DFT results

Crystal; Symmetry; System; Functional; Remark; Result
Ba4LiZn; P4/mmm; -; PBEsol; -; theoretical band gap E_g 0.0 eV
Lu4SnN2S; P-6m2; on the lattice of Sc4SnN2S; r2SCAN; -; "average nearest-neighbor distance 2.413 Å; average distance from the Lu site to its 3 nearest neighbors 2.286 Å"
Ca2ZrMnO6; Fm-3m; -; PBEsol+U; not the ground state; highest spin magnetic moment among all atomic sites 2.926 μ_B
SnSb4Se7; P-3m1; -; r²SCAN+rVV10; -; volume per atom 27 Å^3/atom